Calculated properties

Within DFT-r2SCAN, monoclinic Ce2Te7O17Br2 (P2/c, No. 13) is found to have an electrons per atom (filled shells, Ce 5d) of 1.4, a band centre from the valence band top (filled shells, Ce 5d) of -3.56 eV, an electrons per atom (filled shells, Ce 4f) of 0.9, a band centre from the valence band top (filled shells, Ce 4f) of -2.10 eV, an electrons per atom (filled shells, Te 5s) of 1.4 and a band centre from the valence band top (filled shells, Te 5s) of -8.46 eV. orthorhombic CaPd6Ag5 (Immm, No. 71) was studied in DFT-r2SCAN, where its electrons per atom (filled shells, Pd 4d) equals 9.5, its band centre from the Fermi level (filled shells, Pd 4d) equals -2.01 eV, its electrons per atom (filled shells, Ag 4d) equals 9.8 and its band centre from the Fermi level (filled shells, Ag 4d) equals -4.33 eV. Within r2SCAN+rVV10, orthorhombic Bi3GaS6 (Cmc21, No. 36) is found to have an electrons per atom (filled shells, S 3p) of 4.7 and a band centre from the valence band top (filled shells, S 3p) of -2.07 eV. Hf4Ni2SbAs (Pm) was studied in DFT-r2SCAN, where its electrons per atom (filled shells, Sb 5p) equals 3.7, its band centre from the Fermi level (filled shells, Sb 5p) equals -4.11 eV, its electrons per atom (filled shells, As 4s) equals 1.5, its band centre from the Fermi level (filled shells, As 4s) equals -12.39 eV, its electrons per atom (filled shells, As 4p) equals 3.8 and its band centre from the Fermi level (filled shells, As 4p) equals -4.49 eV. Within DFT-r2SCAN, orthorhombic TlSrVO4 (P212121, No. 19) is found to have an electrons per atom (filled shells, O 2p) of 4.9 and a band centre from the valence band top (filled shells, O 2p) of -2.22 eV. Within DFT-r2SCAN, K4MgU3N8 (R-3m) is found to have an electrons per atom (filled shells, N 2p) of 3.9 and a band centre from the valence band top (filled shells, N 2p) of -1.69 eV. Within DFT-r2SCAN, tetragonal YIrGa6 (P4/mmm, No. 123) is found to have an electrons per atom (filled shells, Ga 4p) of 2.1 and a band centre from the Fermi level (filled shells, Ga 4p) of -4.00 eV. Within DFT-r2SCAN, CoNi5Ga6 (Immm) is found to have an electrons per atom (filled shells, Co 3d) of 7.9, a band centre from the Fermi level (filled shells, Co 3d) of -2.39 eV, an electrons per atom (filled shells, Ni 3d) of 8.9, a band centre from the Fermi level (filled shells, Ni 3d) of -2.27 eV, an electrons per atom (filled shells, Ga 4s) of 1.1 and a band centre from the Fermi level (filled shells, Ga 4s) of -7.94 eV. monoclinic Li4BiGaO6 (C2, No. 5) was studied in DFT-r2SCAN, where its electrons per atom (filled shells, Ga 4p) equals 0.7, its band centre from the valence band top (filled shells, Ga 4p) equals -3.00 eV, its electrons per atom (filled shells, O 2p) equals 5.1 and its band centre from the valence band top (filled shells, O 2p) equals -1.61 eV. Within DFT-r2SCAN, tetragonal Ba2Pt4Sn3Ge (P-4m2, No. 115) is found to have an electrons per atom (filled shells, Sn 5p) of 2.9, a band centre from the Fermi level (filled shells, Sn 5p) of -3.19 eV, an electrons per atom (filled shells, Ge 4s) of 1.6, a band centre from the Fermi level (filled shells, Ge 4s) of -8.36 eV, an electrons per atom (filled shells, Ge 4p) of 2.9 and a band centre from the Fermi level (filled shells, Ge 4p) of -2.97 eV. Within r2SCAN+rVV10, SnGe3Cl8 (P1) is found to have an electrons per atom (filled shells, Cl 3p) of 5.4 and a band centre from the valence band top (filled shells, Cl 3p) of -2.58 eV. Ba2Pt2In (Immm) was studied in DFT-r2SCAN, where its electrons per atom (filled shells, In 5p) equals 2.5 and its band centre from the Fermi level (filled shells, In 5p) equals -2.33 eV. Within DFT-r2SCAN, Pt4Zn4Ga3 (Immm) is found to have an electrons per atom (filled shells, Ga 4p) of 2.5 and a band centre from the Fermi level (filled shells, Ga 4p) of -4.76 eV. Within DFT-r2SCAN, orthorhombic Ti3WMo2B4 (Amm2, No. 38) is found to have an electrons per atom (filled shells, B 2p) of 2.6 and a band centre from the Fermi level (filled shells, B 2p) of -3.83 eV. tetragonal Mg4PdAu5 (P4/mmm, No. 123) was studied in DFT-r2SCAN, where its electrons per atom (filled shells, Pd 4d) equals 9.5, its band centre from the Fermi level (filled shells, Pd 4d) equals -2.30 eV, its electrons per atom (filled shells, Au 5d) equals 9.8 and its band centre from the Fermi level (filled shells, Au 5d) equals -4.89 eV. Within r2SCAN+rVV10, triclinic Ag(C2H6N2S)(CN) (P-1, No. 2) is found to have an electrons per atom (filled shells, H 1s) of 0.6, a band centre from the valence band top (filled shells, H 1s) of -6.97 eV, an electrons per atom (filled shells, S 3p) of 4.5 and a band centre from the valence band top (filled shells, S 3p) of -2.59 eV. orthorhombic La2FeNiSi4 (Amm2, No. 38) was studied in DFT-r2SCAN, where its electrons per atom (filled shells, Ni 3d) equals 8.9, its band centre from the Fermi level (filled shells, Ni 3d) equals -2.12 eV, its electrons per atom (filled shells, Si 3p) equals 2.9 and its band centre from the Fermi level (filled shells, Si 3p) equals -3.41 eV. monoclinic NaTl3U2Te6 (C2/m, No. 12) was studied in r2SCAN+rVV10, where its electrons per atom (filled shells, Te 5s) equals 1.7, its band centre from the Fermi level (filled shells, Te 5s) equals -10.66 eV, its electrons per atom (filled shells, Te 5p) equals 4.4 and its band centre from the Fermi level (filled shells, Te 5p) equals -2.15 eV. trigonal Mg2InSb2 (P-3m1, No. 164) was studied in r2SCAN+rVV10, where its electrons per atom (filled shells, In 5s) equals 1.5, its band centre from the Fermi level (filled shells, In 5s) equals -4.27 eV, its electrons per atom (filled shells, In 5p) equals 1.6, its electrons per atom (filled shells, Sb 5s) equals 1.7, its band centre from the Fermi level (filled shells, Sb 5s) equals -9.24 eV and its electrons per atom (filled shells, Sb 5p) equals 4.3. monoclinic NdCrOS2 (C2/m, No. 12) was studied in DFT-r2SCAN, where its electrons per atom (filled shells, Nd 5d) equals 1.4, its band centre from the valence band top (filled shells, Nd 5d) equals -3.80 eV, its electrons per atom (filled shells, Cr 3d) equals 4.4, its band centre from the valence band top (filled shells, Cr 3d) equals -2.49 eV, its electrons per atom (filled shells, O 2p) equals 4.9 and its band centre from the valence band top (filled shells, O 2p) equals -3.91 eV. Within DFT-r2SCAN, tetragonal BaRh2P2 (I4/mmm, No. 139) is found to have an electrons per atom (filled shells, Ba 5p) of 6.0, a band centre from the Fermi level (filled shells, Ba 5p) of -14.18 eV, an electrons per atom (filled shells, Rh 4d) of 8.3, a band centre from the Fermi level (filled shells, Rh 4d) of -3.90 eV, an electrons per atom (filled shells, P 3p) of 3.8 and a band centre from the Fermi level (filled shells, P 3p) of -4.55 eV. La2Ag3In4Al (P-4m2) was studied in DFT-r2SCAN, where its electrons per atom (filled shells, La 5d) equals 2.1, its band centre from the Fermi level (filled shells, La 5d) equals -1.85 eV, its electrons per atom (filled shells, La 4f) equals 0.1, its band centre from the Fermi level (filled shells, La 4f) equals -1.32 eV, its electrons per atom (filled shells, Ag 4d) equals 9.7 and its band centre from the Fermi level (filled shells, Ag 4d) equals -5.18 eV. Within r2SCAN+rVV10, C2H2AgClN2S2 (P212121) is found to have an electrons per atom (filled shells, H 1s) of 0.6, a band centre from the valence band top (filled shells, H 1s) of -8.32 eV, an electrons per atom (filled shells, S 3p) of 4.0, a band centre from the valence band top (filled shells, S 3p) of -3.59 eV, an electrons per atom (filled shells, Cl 3p) of 5.7 and a band centre from the valence band top (filled shells, Cl 3p) of -2.13 eV. Within r2SCAN+U, double perovskite Y2CoRuO6 is found to have an electrons per atom (filled shells, Y 4d) of 1.2, a band centre from the valence band top (filled shells, Y 4d) of -4.64 eV, an electrons per atom (filled shells, Co 3d) of 7.2, a band centre from the valence band top (filled shells, Co 3d) of -3.69 eV, an electrons per atom (filled shells, Ru 4d) of 5.9 and a band centre from the valence band top (filled shells, Ru 4d) of -3.88 eV. LaRhIr2 (R-3m) was studied in DFT-r2SCAN, where its electrons per atom (filled shells, La 5d) equals 2.2, its band centre from the Fermi level (filled shells, La 5d) equals -2.85 eV, its electrons per atom (filled shells, La 4f) equals 0.2, its band centre from the Fermi level (filled shells, La 4f) equals -1.86 eV, its electrons per atom (filled shells, Rh 4d) equals 8.2 and its band centre from the Fermi level (filled shells, Rh 4d) equals -2.49 eV. Within r2SCAN+rVV10, tetragonal C8H4CuN4NiS4 (P42/mmc, No. 131) is found to have an electrons per atom (filled shells, N 2p) of 3.2, a band centre from the Fermi level (filled shells, N 2p) of -6.12 eV, an electrons per atom (filled shells, H 1s) of 0.6, a band centre from the Fermi level (filled shells, H 1s) of -7.36 eV, an electrons per atom (filled shells, S 3p) of 4.3 and a band centre from the Fermi level (filled shells, S 3p) of -3.58 eV. orthorhombic Ba2AuAs3 (Fmmm, No. 69) was studied in r2SCAN+rVV10, where its electrons per atom (filled shells, Ba 5p) equals 6.0, its band centre from the Fermi level (filled shells, Ba 5p) equals -13.63 eV, its electrons per atom (filled shells, Au 5d) equals 9.6, its band centre from the Fermi level (filled shells, Au 5d) equals -5.00 eV, its electrons per atom (filled shells, As 4s) equals 1.8 and its band centre from the Fermi level (filled shells, As 4s) equals -10.71 eV. tetragonal La2MgGa7 (P-4m2, No. 115) was studied in DFT-r2SCAN, where its electrons per atom (filled shells, La 5d) equals 2.1, its band centre from the Fermi level (filled shells, La 5d) equals -2.67 eV, its electrons per atom (filled shells, La 4f) equals 0.2, its band centre from the Fermi level (filled shells, La 4f) equals -1.52 eV, its electrons per atom (filled shells, Ga 4s) equals 1.0 and its band centre from the Fermi level (filled shells, Ga 4s) equals -7.05 eV. tetragonal La4In3Sn (I4/mmm, No. 139) was studied in DFT-r2SCAN, where its electrons per atom (filled shells, La 5d) equals 2.2, its band centre from the Fermi level (filled shells, La 5d) equals -1.98 eV, its electrons per atom (filled shells, La 4f) equals 0.1, its band centre from the Fermi level (filled shells, La 4f) equals -1.18 eV, its electrons per atom (filled shells, In 5s) equals 1.2 and its band centre from the Fermi level (filled shells, In 5s) equals -5.56 eV. Within r2SCAN+rVV10, tetragonal RbAc2AlS5 (I4/mcm, No. 140) is found to have an electrons per atom (filled shells, S 3p) of 4.8 and a band centre from the valence band top (filled shells, S 3p) of -2.16 eV. orthorhombic ordered Hg0.5Zn0.5Te (Pmn21, No. 31) was studied in r2SCAN+rVV10, where its electrons per atom (filled shells, Te 5p) equals 4.9 and its band centre from the valence band top (filled shells, Te 5p) equals -2.65 eV. Within DFT-r2SCAN, CePt3Be2 (P6/mmm) is found to have an electrons per atom (filled shells, Ce 5d) of 2.0, a band centre from the Fermi level (filled shells, Ce 5d) of -3.37 eV, an electrons per atom (filled shells, Ce 4f) of 1.2, a band centre from the Fermi level (filled shells, Ce 4f) of -0.46 eV, an electrons per atom (filled shells, Pt 5d) of 8.8 and a band centre from the Fermi level (filled shells, Pt 5d) of -4.06 eV.